We ran ωB97X-D3(BJ) on gaseous LuF2 (name: lutetium difluoride) and found that its r(Lu-F) (center to ligand) is 1.947 Å and its F–Lu–F valence angle is 118 deg.